PBEsol+SOC run on cubic UAl2 in #227, uniaxial strain ε = +2% along [001] finished: D(E) averaged from about 0.2 eV below to about 0.2 eV above EF = 1.850 states/eV per atom, max. atomic spin moment ms = 1.794 μB, maximum absolute site-resolved orbital moment m_orb = 1.645 μB
PBEsol run on tetragonal Fe2CoNi in #123, -3% biaxial strain parallel to (110) finished: D(E) averaged from about 0.2 eV below to about 0.2 eV above EF = 1.091 states/eV per atom, average Fermi velocity = 2.494 10⁵ m/s, electron spin polarization in an energy window around EF = -73.13 %, max. atomic spin moment ms = 2.608 μB, mean in-plane normal stress in the tension-positive convention = -15.02 GPa